Calculated properties

crystal; system; theory; remark; lower limit of log10 of the uptake rate on TiN(100) over that on SiO2 at 250 °C; upper limit of log10 of the uptake rate on TiN(100) over that on SiO2 at 250 °C
bare TiN(100) versus amorphous SiO2 with 4.1 OH per nm²; "initial uptake of MoCl5 after the inhibitor pivalic acid (100 Pa; a full layer wherever it stays), precursor pressure at the surface 10 Pa"; transition-state theory on optB88-vdW//r²SCAN+rVV10 (no better than guessing on published processes); "r2SCAN+rVV10 missed its lab check on sticking probabilities; first steps on ideal surfaces, not a film's selectivity; one patch of a glass that a learned potential made; the limits are for a further step that takes 1 s or no time; the slab has a lower form; this approach missed its lab check on selectivity; uptake on TiN(100) may be too low"; -26.5; 12.3